Ga2O3 in the amorphous state, Ga atom (bonded to 6 O; to 5 O without the defect; 3.71 Å from the defect) at an O vacancy holding one H (charge +1; as H on metal; the missing O was bonded to 3 Ga; nearest metals Ga at 1.9 Å, Ga at 2.2 Å, Ga at 2.3 Å, Ga at 3.3 Å and Ga at 3.7 Å); HSE06 on r2SCAN geometries (remark: such values missed their lab check; a learned potential made the glass); nuclear quadrupole coupling constant C_Q of ⁷¹Ga 13.6 MHz
isolated neutral C–O atom pair, lowest electronic state found, the interaction energy over the bare nuclei's repulsion; scalar-relativistic r2SCAN (remark: not checked against measurements); φ(r = 0.05 Å) 0.722; φ(r = 0.07 Å) 0.648; φ(r = 0.1 Å) 0.556; φ(r = 0.125 Å) 0.491; φ(r = 0.15 Å) 0.433; φ(r = 0.2 Å) 0.338